DFT results

1. BaTlAs [P3m1]: LDA hole mass (harmonic mean over directions) 0.266 m_e
2. Lu4Sc3LaS12 [Pm]: PBEsol hole mass (harmonic mean over directions) 0.535 m_e, energy of mixing from LaLuS3 and ScLuS3 in the Pnma structure 13.45 meV/atom
3. monoclinic GaTe [C2/m], sheet, 2 layers: rev-vdW-DF2 hole mass (harmonic mean over directions) 0.545 m_e
4. Al4Si4Te3Se [Pm]: LDA hole mass (harmonic mean over directions) 0.348 m_e
5. Cu2ZnSiTe2Se2 [P1]: PBEsol (remark: doubtful: the gap is so narrow that the bands may be inverted) hole mass (harmonic mean over directions) 0.179 m_e
6. ZnCd3Se3Te [Cm]: LDA (remark: doubtful: the gap is so narrow that the bands may be inverted) hole mass (harmonic mean over directions) 0.090 m_e
7. Ta2FeS6 [Cm]: BEEF-vdW (remark: doubtful) hole mass (harmonic mean over directions) 2.002 m_e
8. Au8Cs2Rb2As3P [C222]: r²SCAN hole mass (harmonic mean over directions) 0.384 m_e, median energy of the optical transitions 2.632 eV, energy of mixing from RbCsAu4P2 and RbCsAu4As2 in the I-4m2 structure 0.969 meV/atom
9. SnMg3Se4 [I-42m]: PBEsol hole mass (harmonic mean over directions) 0.712 m_e, elastic constant C11 51.79 GPa, elastic constant C12 39.91 GPa, elastic constant C13 39.44 GPa, elastic constant C33 48.47 GPa
10. HfGe2SiO8 [Immm]: LDA hole mass (harmonic mean over directions) 1.557 m_e
11. PdCaO3 [Cmcm]: SG4 hole mass (harmonic mean over directions) 2.147 m_e, shear modulus (Hill average) 76.69 GPa, Young's modulus (Hill average) 197.6 GPa, Poisson's ratio (Hill average) 0.288, longitudinal speed of sound in a polycrystal 6.657 km/s, transverse speed of sound in a polycrystal 3.630 km/s
12. Rb2NbO3F [I4mm]: r²SCAN hole mass (harmonic mean over directions) 1.663 m_e
13. HgAg2SiOSe3 [Cm]: r²SCAN hole mass (harmonic mean over directions) 0.582 m_e
14. Mg4K2Cs2Sb3As [I4mm]: mBJ hole mass (harmonic mean over directions) 0.662 m_e
15. Ca4BaTeSe4 [C2/m]: PBEsol hole mass (harmonic mean over directions) 0.416 m_e, highest zone-centre vibration of the computed cell 209.6 cm⁻¹, energy of mixing from BaCa4Te5 and BaCa4Se5 in the C2/m structure 7.414 meV/atom
16. BiCa2F [P4/nmm]: r2SCAN+D3(BJ)-ATM+SOC hole mass (harmonic mean over directions) 0.270 m_e
17. Li4SO3H4 [Pm]: AM05 hole mass (harmonic mean over directions) 1.216 m_e
18. CaV2O6 [C2/c]: BEEF-vdW (remark: doubtful) hole mass (harmonic mean over directions) 3.429 m_e
19. GaIn2P2As [Cm]: PBEsol hole mass (harmonic mean over directions) 0.084 m_e, shear modulus (Hill average) 35.18 GPa, Young's modulus (Hill average) 89.92 GPa, Poisson's ratio (Hill average) 0.278, Vickers hardness (empirical estimate) 5.312 GPa
20. Cu2B2S2TeSe [C2]: r²SCAN hole mass (harmonic mean over directions) 0.442 m_e, shear modulus (Hill average) 52.46 GPa, Young's modulus (Hill average) 133.5 GPa, energy of mixing from CuBSSe and CuBSTe in the I212121 structure 9.692 meV/atom, Poisson's ratio (Hill average) 0.272, longitudinal speed of sound in a polycrystal 5.635 km/s
21. K2SCl6 [Fm-3m]: PBEsol hole mass (harmonic mean over directions) 1.849 m_e, shear modulus (Hill average) 8.85 GPa, Young's modulus (Hill average) 22.47 GPa, elastic constant C11 24.88 GPa, elastic constant C12 11.85 GPa, elastic constant C44 10.87 GPa
22. Bi2Ca2SrBaS [Fmm2]: r²SCAN hole mass (harmonic mean over directions) 0.479 m_e, energy of mixing from Sr2Ca2Bi2S and Ba2Ca2Bi2S in the I4/mmm structure 2.101 meV/atom
23. GaS [C2/m]: LDA hole mass (harmonic mean over directions) 0.660 m_e
24. CdKRbO2 [I4mm]: r2SCAN-L hole mass (harmonic mean over directions) 2.368 m_e
25. TiZr3Cd8O16 [P2]: r²SCAN hole mass (harmonic mean over directions) 1.677 m_e, median energy of the optical transitions 7.354 eV, energy of mixing from Cd2TiO4 and Cd2ZrO4 in the P4322 structure 3.655 meV/atom
26. Al2GaB2N5 [Imm2]: PBEsol (remark: doubtful) hole mass (harmonic mean over directions) 0.688 m_e
27. Ga7BIn4P8As4 [Fmm2]: PBEsol hole mass (harmonic mean over directions) 0.147 m_e, energy of mixing from Ga2InP2As and B2InP2As in the Pmm2 structure 15.91 meV/atom
28. K5RbP2 [P3m1]: vdW-DF-cx (remark: doubtful: the gap is so narrow that the bands may be inverted) hole mass (harmonic mean over directions) 1.611 m_e
29. SnMg2Ge2O8 [C2/m]: HSE06 hole mass (harmonic mean over directions) 2.734 m_e
30. GaAuBrI3 [P1], nanosheet, 1 monolayer: LDA hole mass (harmonic mean over directions) 1.619 m_e
31. ZnMgS2 [Cm]: r²SCAN hole mass (harmonic mean over directions) 0.583 m_e
32. SnGeSi4N8 [Pm]: PBEsol (remark: doubtful) hole mass (harmonic mean over directions) 1.508 m_e